DFT results

According to LAK on r2SCAN geometries, a Zn atom (neighbours O at 1.86, 1.87 and 1.94 Å; nearest metal Zn at 3.07 Å; 2.03 Å from the defect) at an O vacancy (charge +2; the missing O was bonded to 1 In and 3 Zn; nearest metals In at 2.0 Å, Zn at 2.0 Å, Zn at 2.3 Å, Zn at 3.1 Å and Zn at 3.2 Å) in amorphous InGaZnO₄ with a low mass density of 4.75 g cm⁻³ (remark: such values missed their lab check; a learned potential made the glass) has a ⁶⁷Zn quadrupole coupling constant (C_Q) of 58.0 MHz and an asymmetry parameter of the nuclear quadrupole interaction of 0.30.
According to transition-state theory on ωB97M-V//r2SCAN+rVV10, the reaction O-H* + HfCpCl3 → O-HfCl3* + CpH (HfCpCl3 = trichloro(cyclopentadienyl)hafnium) on β-Si₃N₄(0001) with 6.0 OH/nm² and 6.0 NH/nm² (in-plane cell area 1.50 nm², pressure of the gas 10 Pa) (remark: r2SCAN+rVV10 missed its lab check on sticking probabilities; includes a surface proton's move; the slab has a lower form; with estimated vibrations) has a log10[k(250 °C)/s⁻¹] for the adsorbed precursor state reacting of -4.9.
According to HSE06-D3(BJ)//r2SCAN+rVV10 with a ωB97M-V cluster correction, the etch step (*Si)SiF3 + HF(g) + HF(g) → *SiH + HF(g) + SiF4(g) (HF breaking the last Si-Si back bond, with a second HF as the proton's relay; once the site has reacted with 2 HF) on H-terminated Si(110) (one H per surface Si atom) (simulation cell of 1.25 nm²) (remark: r2SCAN+rVV10 missed its lab check on barriers) has a ΔE‡ relative to the adsorbed reactants of 2.04 eV and an energy of the transition state with respect to the infinitely separated reactants of 1.49 eV.
According to r²SCAN, P at an Al site of the [11̄0] Σ9 (221) symmetric tilt grain boundary in NiAl with the CsCl structure (Al-site substitution, d = 2.2 Å from the GB plane, GB area per solute 0.74 nm²) (remark: not checked against measurements) has a segregation energy E_seg (zero: solute substituting in bulk NiAl, negative: bound) of -0.72 eV.
According to transition-state theory on rev-vdW-DF2//r2SCAN+rVV10, the reaction [C5H7N2]* + Ru(tmm)(CO)3 → [C5H7N2]Ru(tmm)(CO)2* + CO (Ru(tmm)(CO)3 = tricarbonyl(trimethylenemethane)ruthenium) at a full inhibitor layer of 1,3-dimethylimidazol-2-ylidene (bound by IMe → C5H7N2* + ½ H2; 3.8 per nm²) on pristine Ru(0001) (in-plane cell area 1.57 nm², pressure of the gas 10 Pa) (remark: not checked against measurements; from a constrained structure, not a true saddle; the final products' energy is unknown; with estimated vibrations) has a log₁₀ of the net reaction rate per surface site (s⁻¹) at 150 °C, side reactions ignored of -50.3, a log₁₀ of the net reaction rate per surface site (s⁻¹) at 250 °C, side reactions ignored of -40.9 and a log₁₀ of the net reaction rate per surface site (s⁻¹) at 350 °C, side reactions ignored of -34.5.
At the scalar-relativistic LDA level, an isolated N⁰–Na⁰ atom pair (lowest-energy electronic solution found, vs. two non-interacting atoms) (remark: not checked against measurements) shows an E_int at R = 0.3 Å of 840.2 eV, an E_int at R = 0.35 Å of 587.7 eV, an E_int at R = 0.4 Å of 417.0 eV, an E_int at R = 0.45 Å of 300.1 eV, an E_int at R = 0.5 Å of 218.6 eV and an E_int at R = 0.6 Å of 121.1 eV.
At the PBEsol ΔSCF on r2SCAN+rVV10 geometries level, a surface Zn atom (bonded to 4 O; 1.3 Å below the adsorbate-free surface's top heavy atom; one of 2 alike) beside reacted HF (split into F (on Zn) and H (on O)) on hydroxylated wurtzite ZnO(0001) with a bridging OH density of 5.6 × 10¹⁴ cm⁻² (adsorbed at an areal density of 0.92/nm²) (remark: its lab check passed, but had no case like this; the slab has an unscreened polarization field; the slab's own field lowers the top's lines by roughly 0.2 eV against the substrate's; its calibration, in a metal, may not carry over; other products may be lower) shows a Zn 2p3/2 BE (vs. E_vac of the adsorbate-free surface, one-point calibration to experiment) of 1024.66 eV.
At the LDA level, rutile TiO2 with 1 Zr for Ti in 8 formula units ((110) film clamped to the lattice of SnO2, space group Cm, the ideal rutile cell's axes a ≤ b) (remark: not checked against measurements; functionals give different space groups; for one orientation of the dopants; the cell is polar, so this may be a frozen ferroelectric's response; undoped rutile TiO2 comes out much too soft; includes local shifts around the defects) shows a polarization estimated from nominal ionic charges of 27.0 μC/cm².
According to HSE06-D3(BJ)//r2SCAN+rVV10, HfCl4 adsorbed on a full inhibitor layer of (dimethylamino)trimethylsilane (bound by SiMe3(NMe2) + H* → SiC3H9* + C2H7N; 2.7 per nm²) on amorphous Al₂O₃ with 7.2 OH per 100 Å² of surface (A = 1.11 nm² per cell) (remark: not checked against measurements; one patch of a glass that a learned potential made; the slab has a lower form) has a molecular adsorption energy (negative if bound) of -0.93 eV.
According to r2SCAN-D4//ωB97X-D3(BJ), the gas-phase dissociative electron attachment e⁻ + IrMeF2 → IrF2 + CH3⁻ (remark: not checked against measurements) has a thermodynamic threshold energy at 0 K of 2.92 eV.
According to r2SCAN+rVV10, one Nb atom on a free-standing trigonal-prismatic (1H) MoS₂ monolayer with two adjacent S top-bottom pairs missing (remark: not checked against measurements; a trap on the path costs more to leave; leaving the opening costs more) has a permeation barrier across the sheet, referenced to the landing site of 2.18 eV.
At the rev-vdW-DF2 level, Fe-for-Se substitution in a freestanding 2H-phase MoSe₂ monolayer (remark: not checked against measurements) shows a formation energy when neutral (from bcc Fe and solid Se) of 3.92 eV.
According to ωB97X-D3(BJ), the metathesis reaction AlH(CH₃)₂ + Zn(C₂H₅)₂ → AlH(C₂H₅)(CH₃) + Zn(C₂H₅)(CH₃) in the gas phase has an Al–C bond distance (reacting bond, first reactant) of 1.95 Å, a Mayer's bond order for the reacting aluminum-carbon bond in the first-listed reactant of 1.06, a q_Hirshfeld(Al) in the first reactant of 0.55 e, a r(Zn-C) for the reacting bond of reactant 2 of 1.96 Å, a Zn-C Mayer BO (reacting bond, reactant 2) of 0.97 and a Hirshfeld charge at the Zn center of the second reactant of 0.48 e.
According to harmonic transition-state theory on optB88-vdW//rev-vdW-DF2, N₂H₄* → 2 NH₂* on (CH₃)₃CN-precovered Mo(110) (1.7 (CH₃)₃CN/nm²) (in-plane cell area 1.75 nm²) (remark: the same calculation in rev-vdW-DF2 missed its lab check on clean surfaces' barriers; any barrier to entering the layer is left out) has a log10(reaction probability per collision from the gas) at 300 °C, site blocking by the layer ignored of 0.0.
According to PBE0-D3(BJ)//ωB97X-D3(BJ), the gas-phase ion-pair formation e⁻ + CuCp(OH) → CuCp⁺ + OH⁻ + e⁻ (remark: not checked against measurements; the double hybrid and the other functionals disagree) has a thermodynamic threshold energy at 0 K of 8.83 eV.
According to transition-state theory on ωB97M-V//r2SCAN+rVV10, the reaction C4H12NOSi* + H2O → C4H13NOSi + OH* at a full inhibitor layer of bis(dimethylamino)dimethylsilane (bound by SiMe2(NMe2)2 + H* → SiC4H12N* + C2H7N; 1.7 per nm²) on amorphous HfO₂ with 6.7 OH per 100 Å² of surface (in-plane cell area 1.19 nm², pressure of the gas 10 Pa) (remark: r2SCAN+rVV10 missed its lab check on layers' densities and losses; one patch of a glass that a learned potential made) has a log₁₀ of the net reaction rate per surface site (s⁻¹) at 150 °C, side reactions ignored of -4.3, a log₁₀ of the net reaction rate per surface site (s⁻¹) at 250 °C, side reactions ignored of -2.1, a log₁₀ of the net reaction rate per surface site (s⁻¹) at 350 °C, side reactions ignored of -0.6 and a log₁₀ of the net reaction rate per surface site (s⁻¹) at 450 °C, side reactions ignored of 0.3.
At the scalar-relativistic r2SCAN level, an isolated Ni⁰–Cd⁰ atom pair (lowest-energy electronic state found) shows an E(next) − E(lowest) for the electron configurations found at R = 1.2 Å of 0.35 eV, an E(next) − E(lowest) for the electron configurations found at R = 1.3 Å of 0.77 eV, an E(next) − E(lowest) for the electron configurations found at R = 1.4 Å of 0.59 eV, an E(next) − E(lowest) for the electron configurations found at R = 1.5 Å of 0.49 eV, an E(next) − E(lowest) for the electron configurations found at R = 1.6 Å of 0.39 eV and an E(next) − E(lowest) for the electron configurations found at R = 1.8 Å of 0.05 eV.
According to RPBE, Rh(111)-supported Co2 cluster (lowest-energy isomer identified, without surface reaction) (remark: the same calculation in r2SCAN+rVV10 missed its lab check) has a binding energy per atom relative to isolated adatoms (positive = bound) of 0.17 eV, a detachment energy of one atom to an isolated adatom of 0.34 eV, a formation energy per metal atom (reference: bulk metal) of 0.99 eV and an average binding energy per atom of the supported cluster, free-atom reference (positive = bound) of 3.36 eV.
At the rev-vdW-DF2 on r2SCAN+rVV10 geometries level, the reaction Si-CH3 + H2O → Si-OH + CH4 of one molecule with one Si-CH3 bond in amorphous SiCN:H dielectric whose H atomic fraction is 39% (represented by Si₃₆N₂₂C₂₈H₅₄) (for one 1.86 Å Si–C bond selected for low transition-state energy, attacked Si coordinated by 3 N and 1 C, leaving C by 3 H and 1 Si, at 109°, 112° and 113° to the breaking bond) (remark: barely checked against measurements; the glass is a bond-switching model; probably about 0.2 eV too low, to judge by coupled cluster on molecules) shows a barrier height ΔE‡ relative to the infinitely separated molecule and glass of 1.46 eV and an E_TS − E(lowest state of the molecule beside the bond) of 1.79 eV.
According to r2SCAN-D4//ωB97X-D3(BJ), the fragmentation of gaseous Ga(OH) into Ga⁻ and OH upon electron attachment (remark: not checked against measurements; an atom's spin-orbit lowering may be too small) has a thermodynamic threshold energy at 0 K of 4.20 eV.
According to transition-state theory on r2SCAN-D4//PBE0-D3(BJ), the gas-phase reaction BEt3 + NH3 → BEt2(NH2) + C2H6 (remark: not checked against measurements; the barrier from the reactants' complex may be much higher) has a log10 of the pseudo-first-order rate constant in s⁻¹ at 100 Pa of co-reactant and 200 °C of -6.8, a log10 of the pseudo-first-order rate constant in s⁻¹ at 100 Pa of co-reactant and 300 °C of -5.2 and a log10 of the pseudo-first-order rate constant in s⁻¹ at 100 Pa of co-reactant and 400 °C of -4.0.
At the ωB97M-V/SMD//B3LYP-D4 level, the aqueous cleavage of the Nb-N bond of NbO(OH)2-NHNbO(OH)2 (a cluster model of the oxidised surface of a nitride of Nb) by H3PO4 (3 further explicit waters, etchant at 1 mol/L, a path on which the metal first binds the new group) (remark: this method missed its lab check; includes the metal's uptake of water; the metal may hold too few waters; forms with a further bridge, which can be much lower, were left out) shows an electronic energy of the third intermediate relative to the separated reactants (with the bond whole and a new group other than water on the metal) of -182.0 kJ/mol, an E_elec rel. to isolated reactants (TS4, Nb-N breaking) of -153.8 kJ/mol and an electronic energy of the post-reactive complex measured from the reactants at infinite separation of -220.5 kJ/mol.
At the rev-vdW-DF2 level, HF adsorbate on PtSi(011) with Si termination, indexed with axes b < a < c (remark: this method missed its lab check on binding energies) shows a free energy of adsorption with harmonic vibrational contributions at 200 °C and 10 Pa of 0.70 eV, a free energy of adsorption with harmonic vibrational contributions at 300 °C and 10 Pa of 0.88 eV and a free energy of adsorption with harmonic vibrational contributions at 400 °C and 10 Pa of 1.06 eV.
According to PBE0-D3(BJ)//ωB97X-D3(BJ), dissociative ionization of gaseous Mo(CO)(NO) to Mo(CO)⁺ + NO + 2e⁻ by electron impact (remark: not checked against measurements; a ground state's spin is unsure) has a thermodynamic threshold energy at 0 K of 9.35 eV.
At the r2SCAN ΔSCF on r2SCAN+rVV10 geometries level, an F atom (bonded to Ge of the surface) of reacted XeF2 (split into Xe (with no bond to the surface), F (on Si) and F (on Ge)) on (100)-oriented Si₀.₅Ge₀.₅ in the 2×1 dimer reconstruction with one chemisorbed H at every dimer atom (adsorbed at an areal density of 0.82/nm²) (remark: its lab check passed, but had no case like this; one random arrangement of the alloy; other products may be lower) shows a F 1s BE (vs. E_vac of the adsorbate-free surface, one-point calibration to experiment) of 688.87 eV.
According to r2SCAN-D4/SMD//B3LYP-D4 with no outer waters, the aqueous equilibrium [Au(H2O)4]³⁺ + C2H8N2 ⇌ [Au(C2H8N2)(H2O)2]³⁺ + 2 H2O (ligand, in any protonation state: ethylenediamine) (remark: the same calculation in ωB97M-V/SMD missed its lab check; the method's mean absolute error on like measurements is 8.8 log units) has a log10 of the association constant at 25 °C of 48.4.
According to rev-vdW-DF2 with spin-orbit coupling, a 5-layer stack of WSe2 in AbA BcB AbA BcB CbC stacking (sites lettered from the bottom, anions in capitals) (remark: not checked against measurements) has a site-averaged electrostatic potential difference φ_2 − φ_1 (layers indexed bottom to top) of -40.2 mV, a site-averaged electrostatic potential difference φ_3 − φ_2 (layers indexed bottom to top) of 49.1 mV, a site-averaged electrostatic potential difference φ_4 − φ_3 (layers indexed bottom to top) of -50.7 mV and a site-averaged electrostatic potential difference φ_5 − φ_4 (layers indexed bottom to top) of -10.7 mV.
At the HSE06 (partly with r2SCAN force constants) + T-matrix and Boltzmann transport level, an yttrium substitutional in Ge (q = +1, Y relaxed off-site, no electron–phonon scattering, defect density 1e20 cm⁻³) (remark: the same calculation in r2SCAN missed its lab check on dopants that give free carriers; from a small supercell, whose images affect the defect strongly; rough, as an atom is too loosely held to be harmonic) shows a κ_lat(200 K) of 30.3 W m-1 K-1, a κ_lat(400 K) of 19.5 W m-1 K-1 and a κ_lat(600 K) of 14.9 W m-1 K-1.
According to r2SCAN + SOC + Boltzmann transport with a constant mean free path, cubic Al1 Y1 (#221) (r2SCAN lattice parameters and atomic positions) (remark: the same calculation in r2SCAN missed its lab check) has an apparent carrier density 1/(e·abs(⟨R_H⟩)) at 295 K of 1.44 ×10²² cm⁻³ and a Hall mobility per nm of mean free path at 295 K of 1.90 cm² V⁻¹ s⁻¹.
According to transition-state theory on optB88-vdW//r2SCAN+rVV10, the reaction O-H* + HfCp2Me2 → O-Hf(C5H5)Me2* + CpH (HfCp2Me2 = bis(cyclopentadienyl)dimethylhafnium) on TiN(111) terminated by a full O overlayer where the next N plane would sit, with one H per three O (in-plane cell area 0.93 nm², pressure of the gas 10 Pa) (remark: r2SCAN+rVV10 missed its lab check on sticking probabilities; a lower path may exist; a structure isn't fully relaxed; crowded by its periodic images; the path was followed in a higher electronic state; the saddle may be that of another motion; with estimated vibrations) has a log₁₀ of the net reaction rate per surface site (s⁻¹) at 150 °C, side reactions ignored of -7.0, a log₁₀ of the net reaction rate per surface site (s⁻¹) at 250 °C, side reactions ignored of -5.9, a log₁₀ of the net reaction rate per surface site (s⁻¹) at 350 °C, side reactions ignored of -5.2 and a log₁₀ of the net reaction rate per surface site (s⁻¹) at 450 °C, side reactions ignored of -4.6.
At the r2SCAN+rVV10 level, a free-standing (101) film of 8 cation layers cut from polar orthorhombic (Pca21) ZrO2 (polar axis c, with 1 H2O taken up on each face and 1 × (H⁺ taken off on the positive face and H⁺ added on the negative face) per 37 Å² cell) (remark: not checked against measurements) shows an ECoN in cation layer 7 (numbered from the positive face of the polarization) of 6.9 and an ECoN in cation layer 8 (numbered from the positive face of the polarization) of 5.7.
At the r2SCAN+rVV10 level, a 2-atom Re cluster on graphene (lowest flat-lying form) shows a shortest Re-Re distance in the cluster of 2.11 Å, a min. distance to a surface carbon atom of 2.23 Å, a Bader net charge on the supported cluster (positive = electron-deficient) of 0.71 e, a m_s of the cluster (Hirshfeld, net) of 0.0 μB and a cluster/support interaction energy with the isolated cluster kept at its adsorbed geometry (positive for attraction) of 1.48 eV.